{"formula": "Mo4ZnAlC2", "sg": "P-6m2", "xc": "r2SCAN", "imaginary part of the interband dielectric function at 3 eV": 16, "imaginary part of the interband dielectric function at 5 eV": 7.7}
{"formula": "Ca2CuN2", "sg": "I4/mmm", "xc": "r2SCAN", "imaginary part of the interband dielectric function at 3 eV": 3.5, "imaginary part of the interband dielectric function at 5 eV": 3.0}
{"formula": "CaPt2Zn9", "sg": "I41/amd", "xc": "r2SCAN", "imaginary part of the interband dielectric function at 0.5 eV": 143, "imaginary part of the interband dielectric function at 0.75 eV": 82, "imaginary part of the interband dielectric function at 1 eV": 49, "imaginary part of the interband dielectric function at 1.25 eV": 28, "imaginary part of the interband dielectric function at 1.5 eV": 22, "imaginary part of the interband dielectric function at 2 eV": 18}
{"formula": "Zr4Sb2AsP", "sg": "P-3m1", "xc": "r2SCAN", "imaginary part of the interband dielectric function at 0.5 eV": 56, "imaginary part of the interband dielectric function at 0.75 eV": 40, "imaginary part of the interband dielectric function at 1 eV": 32, "imaginary part of the interband dielectric function at 1.25 eV": 28, "imaginary part of the interband dielectric function at 1.5 eV": 22, "imaginary part of the interband dielectric function at 2 eV": 16}